SiO2(101) surface (α-cristobalite) bearing 4.9 OH/nm² as single silanols, reaction O-Mn(EtCp)* + H2O + H2O → O-Mn(OH)* + EtCpH + H2O (co-reactant's ligand exchange; following O-H* + Mn(EtCp)2 → O-Mn(EtCp)* + EtCpH; the grafted Mn is bonded to one O and one OH of the surface), 1.63 nm² surface cell
functional: r2SCAN+rVV10
remark: this method missed its lab check on barriers
surface reaction barrier from the adsorbed reactant, E_act: 1.02 eV
transition-state energy relative to the separated reactants: -0.77 eV
reverse activation energy from the adsorbed products: 0.90 eV
Ea,overall incl. desorption (largest energy increase from any state to a later one): 2.01 eV

amorphous 5:1:3 indium-gallium-zinc oxide, In atom (neighbours O at 2.10, 2.12, 2.20 and 2.22 Å; H at 1.83 Å; nearest metal In at 3.04 Å; 1.83 Å from the defect) at an O vacancy with one H 2.5 Å away (charge -1; as H on metal; the missing O was bonded to 3 In and 1 Zn; the metals nearest to the vacant site are In at 1.6 Å, In at 1.8 Å, Zn at 2.7 Å, In at 2.7 Å and In at 3.3 Å)
functional: LAK on r2SCAN geometries
remark: such values missed their lab check, which had only other elements; a learned potential made the glass; metals trap two of the electrons, and in HSE06 such forms are almost never as stable as charge +1
¹¹⁵In C_Q: 267 MHz
electric field gradient asymmetry parameter: 0.62

H-covered Ge(111) with one adatom bound to each topmost Ge, etch step (*Ge)GeHF2 + HF(g) + H2O(g) → *GeH + GeHF3(g) + H2O(g) (HF breaking the last Ge-Ge back bond, with H2O as the proton's relay), 1.25 nm² surface cell
functional: HSE06-D3(BJ)//r2SCAN+rVV10
remark: not checked against measurements
E_coads (both molecules before reaction, negative when bound): -0.84 eV
reaction energy ΔEr (free reactants → free products): 0.25 eV
ΔE_rxn from isolated reactants to adsorbed products (before desorption): -0.17 eV
ΔE for desorbing both volatile reaction products: 0.42 eV

(N2)_i in a-GaZnO (Ga:Zn = 1:5)
functional: r2SCAN
remark: a learned potential made the glass; not checked against measurements; a lower hop is often missed; one hop doesn't show how mobile it is
standard deviation across sites next to voids of the minimum single-jump diffusion barrier of N2 (q = 0): 0.51 eV

C in Fd-3m, Al on C's site next to Be on C's site, charge 0, spin 1/2, about Cs symmetry, nucleus: C with 4 C at 1.50 to 1.55 Å, 1.5 Å from the atom with the most spin
functional: PBEsol on HSE06 geometries
A_iso(¹³C): -8.04 MHz
anisotropic ¹³C HFC A_aniso (A∥ = A_iso + 2A_aniso): 1.44 MHz
integrated spin magnetization in the atom's Voronoi volume: 0.006 electrons

tetragonal hafnium orthosilicate in I4_1/amd, Ni(Hf), charge 0, spin 1, about C1 symmetry, nucleus: O with 1 Si at 1.61 Å, 1 Ni at 2.04 Å and 1 Hf at 2.21 Å, 2.04 Å from the atom with the most spin
functional: PBEsol on HSE06 geometries
¹⁷O Fermi contact term: -30.9 MHz
¹⁷O anisotropic hfi parameter (A∥ − a)/2: -4.50 MHz
quadrupolar coupling constant χ of oxygen-17: 3.31 MHz
integrated spin magnetization in the atom's Voronoi volume: 0.048 electrons

amorphous ZrF4, reaction Zr(NH3)2* + 4 F* → Zr vacancy + ZrF4(NH3)2(g) at a top Zr atom (originally bonded to 6 F), 1.39 nm² cell
functional: rev-vdW-DF2//r2SCAN+rVV10
remark: not checked against measurements; one site of one small amorphous model
desorption energy of the etching product: 3.26 eV

an N vacancy near the interface of Si2N2O on Si(001), 0.2 Å into the Si from interface 1, at a site bonded to 3 Si
functional: TASK
remark: one site in one model; the same calculation in HSE06 missed its lab check
Fermi energy relative to the Si VBM at which charge states 0 and -1 are equally stable: 0.51 eV

pristine (110) surface of rutile SnO2, ordered monolayer of the carboxylic acid C13H26O2 (R-COOH → RCOO* + H*, R = dodecyl, H* on a surface anion)
functional: BEEF-vdW on rev-vdW-DF2 geometries
remark: not checked against measurements; sensitive to the slab's thickness; a small difference, which magnifies errors; at one density or more, not every molecule is bonded to the surface; at one density or more, protons moved, so the layer isn't quite the equation's product
differential reaction energy per molecule from 3.11 to 4.66 molecules/nm² (negative = favorable): -1.2 eV

layer of Cl adatoms on the Al-terminated (100) surface of NiAl, surface cell area 1.0 nm²
functional: r2SCAN+rVV10//rev-vdW-DF2
remark: not checked against measurements
average formation energy per adsorbate with respect to Cl2 gas, 10.0 adsorbates/nm²: -2.77 eV
average formation energy per adsorbate with respect to Cl2 gas, 12.1 adsorbates/nm²: -2.37 eV

isolated Cr adatom on Fe(100)
functional: r2SCAN+rVV10
remark: this method missed its lab check on barriers; functionals disagree on its spin
hopping diffusion barrier E_hop along the lowest-barrier direction: 0.508 eV
exchange diffusion barrier with a surface atom: 0.884 eV

reactant complex of the gas-phase protolysis Mo(N(CH3)2)4 + CH3CH(CH3)OH → Mo(CH3CH(CH3)O)(N(CH3)2)3 + HN(CH3)2, singlet state
functional: ωB97M-V//ωB97X-D3(BJ)
remark: not checked against measurements
enthalpy change from the free reactants at 298 K: -27.1 kJ/mol